First-principles data

## (101)-oriented alpha-cristobalite SiO2 with 4.9 Q3 Si-OH surface sites per nm², band of the bend of NH bonded to Hf and N (mixed with the rock of CH3 bonded to N; the higher in wavenumber of 2 such; one mode per cell) at the reacting site after the step O-HfCl3* + Me2NNH2 → O-HfCl2(NHNMe2)* + HCl (earlier: HfCl4 binds at O-H and loses Cl as HCl), supercell cross-section 1.6 nm²
r2SCAN+rVV10 results
remark: not checked against measurements; the product may have lower forms
per-cell infrared absorption intensity for light polarized normal to the surface: 1.6 km/mol